InAsS3 in Cmc21, No. 36
functional: HSEsol
volume: 22 Å³ per atom

Cd2BeTe3 in Cc
functional: r2SCAN+rVV10
volume: 30 Å³ per atom